Computed values

We ran ωB97M-V//r²SCAN+rVV10 on the ligand transfer F* + Zn(C2H5)2 → C2H5* + ZnF(C2H5), which hands C2H5 to a top Al atom (originally bonded to 2 O and 2 F) on amorphous Al2O3 with 7.2 F per nm² (1.11 nm² cell) (remark: r2SCAN+rVV10 missed its lab check on barriers; a more strongly bound state lies off this path; one patch of a glass that a learned potential made; the surface is metastable, as it has a lower form) and found that its largest cumulative energy rise from any state to a later one on the reaction and desorption pathway is 1.46 eV.

We ran RPBE//r²SCAN+rVV10 on the reaction O-H* + O-Si(SiCl3)Cl2* → (O)2Si(SiCl3)Cl* + HCl (later ligand exchange; following O-H* + Si2Cl6 → O-Si(SiCl3)Cl2* + HCl; the grafted Si is bonded to two O and one OH of the surface; SiCl3 = trichlorosilyl) on (001) surface of monoclinic HfO2, hydroxylated with 7.6 bridging OH per nm² (lateral cell size 1.06 nm²) (remark: r2SCAN+rVV10 missed its lab check on barriers; the path ends above the lowest product, and the step's own rise may be far lower; the saddle covers only part of the step; the saddle may be that of another motion) and found that its overall barrier Eb (biggest climb from any state to a downstream state, up to and including desorption) is 1.37 eV.